1. InAg$_2$AsO$_4$ (space group I-42m): SevenNet-l3i5 (machine-learned potential) enthalpy of formation -0.72 eV atom⁻¹
2. indium aluminum gallium selenide In$_4$AlGaSe$_6$, 2D form: GGA-PBE (remark: doubtful: it includes the strain energy of another functional's geometry) enthalpy of formation -0.56 eV atom⁻¹
3. SnGe2Se2Te (space group P-3m1): SevenNet-l3i5 (machine-learned potential) enthalpy of formation -0.24 eV atom⁻¹
4. Zr3MoTi4Si8 (space group Pmm2): r²SCAN (remark: doubtful: it includes the strain energy of another functional's geometry) enthalpy of formation -0.44 eV atom⁻¹
5. lanthanum yttrium titanium selenide LaYTi$_2$Se$_6$ (space group Fm-3m): RPBE enthalpy of formation -1.06 eV atom⁻¹
6. ordered W$_{0.5}$Mo$_{0.5}$Al$_5$ (space group P312): r²SCAN (remark: doubtful: it includes the strain energy of another functional's geometry) enthalpy of formation -0.23 eV atom⁻¹
7. Zn$_3$SeTe$_2$ (space group P-3m1): SevenNet-l3i5 (machine-learned potential) enthalpy of formation -0.25 eV atom⁻¹
8. indium aluminum oxide InAlO$_3$ (space group C2/m): vdW-DF-cx (remark: doubtful: it includes the strain energy of another functional's geometry) enthalpy of formation -2.32 eV atom⁻¹
9. Heusler TiNi$_2$Al: MACE-MPA-0 (machine-learned potential) enthalpy of formation -0.62 eV atom⁻¹
10. yttrium orthoaluminate (space group Imma): WC (remark: doubtful: it includes the strain energy of another functional's geometry) enthalpy of formation -3.48 eV atom⁻¹; vs observed: YAlO3 (perovskite, Pnma): formation enthalpy = -1813.4 kJ/mol (298 K)
11. calcium aluminum zirconium oxide CaAl$_2$ZrO$_6$ (space group R32): MACE-MPA-0 (machine-learned potential) enthalpy of formation -3.18 eV atom⁻¹
12. intermetallic TaNb$_5$Bi$_6$ (space group Cm): r²SCAN enthalpy of formation 0.30 eV atom⁻¹
13. anatase-type zirconium dioxide (space group I4$_1$/amd): SCAN (remark: doubtful: it includes the strain energy of another functional's geometry) enthalpy of formation -3.80 eV atom⁻¹; vs observed: ZrO2 (phase not stated): formation enthalpy = -3.751 eV/atom (298 K, nonstoichiometric compound)
14. MnP-type NiSi (space group Pnma): DFT-LDA (remark: doubtful: it includes the strain energy of another functional's geometry) enthalpy of formation -0.62 eV atom⁻¹; vs observed: formation enthalpy = -20.5 kcal/mol (298 K, listed as formation energy)
15. germanium nitride (space group I-43d): r²SCAN (remark: doubtful: it includes the strain energy of another functional's geometry) enthalpy of formation -0.11 eV atom⁻¹; vs observed: Ge3N4 (phase not stated): formation enthalpy = -15.1 kcal/mol (298 K)
16. ordered SrTi$_{0.5}$Hf$_{0.5}$O$_3$ (space group P4/mmm): GGA-PBEsol enthalpy of formation -3.36 eV atom⁻¹